According to vdW-DF-cx, Ta2CoP [Amm2] has a volume per atom of 14.1 A^3/atom.
At the r2SCAN level, Y3Ir2Zn [P4/mmm] shows a mean free path of electrons at 300 K of 11.06 nm.
According to MACE-MPA-0 (machine-learned potential), Li2HgSiS3Te [Cm] has a formation energy of -0.72 eV per atom.
According to r2SCAN, NbRu2 [P6_3/mmc] (fixed MoRu2 cell) has a nearest-neighbor distance averaged over all atoms of 2.640 Å and an average distance from the Nb site to its 12 nearest neighbors of 2.744 Å.
According to r2SCAN+D3(BJ)-ATM, TiRuSi [I4mm] has a (ρλ)_ab of 17.35 10⁻¹⁶ Ω m² and a ρ_0 × λ (∥ c) of 14.31 10⁻¹⁶ Ω m².
At the SevenNet-l3i5 (machine-learned potential) level, Rb2NaZrOF5 [I4mm] shows a lowest q = 0 optical phonon frequency ν_opt (minus sign if imaginary) of -28.39 1/cm.
According to r2SCAN+rVV10, VIr2Zn [P4/mmm] (under biaxial strain of -2% in the (001) plane) has a density of states within about 0.2 eV of the Fermi energy of 0.736 states/eV per atom and a Fermi-surface average of v_F of 5.109 10⁵ m/s.
At the HSE06+D3(BJ) level, CdHg3O4 [Pm] (-1% biaxial strain in the (010) plane) (remark: without LO-TO splitting) shows a top zone-centre optical mode of 628 1/cm.
According to r2SCAN, ordered Mg0.5Cd0.5Te0.25S0.75 [Cm] has a static ε_r of 8.2.
At the r2SCAN level, LuInF4 [C2/c] shows a m_h* (harmonic average over directions) of 1.141 m_e.
According to PBEsol, InYCu4 [F-43m] (remark: without LO-TO splitting) has a top zone-centre optical mode of 272 1/cm.
According to LDA, MnCo4Ga3 [R-3m] (under biaxial strain of -2.4% in the (0001) plane) has a net magnetization of 0.55 μB per atom.
According to LDA, rhombohedral perovskite LaCuO3 has a density of states within about 0.4 eV of the Fermi energy of 0.250 states/eV per atom.
According to r2SCAN+D3(BJ), HfZrSnS6 [R3] (under 1 GPa) has a length of lattice vector a of 6.315 Å, a length of lattice vector c of 17.37 Å, a density of 4.822 g/cm3, a nearest-neighbor distance averaged over all atoms of 2.548 Å, a shortest Sn–neighbor distance in the first coordination shell of 2.562 Å and a longest center-to-vertex distance in the Sn coordination polyhedron of 2.562 Å.
At the PBEsol level, Li6S2Se [I4/mmm] shows a m_h* (harmonic average over directions) of 0.694 m_e, a G_Hill of 31.13 GPa, a modulus of elasticity (Hill average) of 73.98 GPa, an elastic tensor component C11 of 81.39 GPa and an elastic tensor component C12 of 17.53 GPa.
At the PBEsol level, MgZn4O5 [I4/mmm] (-0.75% biaxial strain in the (100) plane) (remark: without LO-TO splitting) shows a top zone-centre optical mode of 561 1/cm.